## BaCd2(110) in Imma, orthorhombic, 11.0 Å film
DFT-PBEsol results
average DOS within approximately ±0.2 eV of the Fermi level: 0.801 states/eV per atom

## Ta2Pt9Al in P4/mmm, tetragonal
WC results
average DOS within approximately ±0.4 eV of the Fermi level: 0.651 states/eV per atom

## Ba3MgAg2 in P4/mmm, tetragonal, neutral Ag vacancy, 24-atom cell, from the pure elements
PBEsol+D3(BJ) results
remark: doubtful: it includes the strain energy of another functional's geometry
formation energy: 0.50 eV

## BaRuZnP in P4/nmm, (100) surface, 4.0 Å film
optB88-vdW results
average DOS within approximately ±0.2 eV of the Fermi level: 1.065 states/eV per atom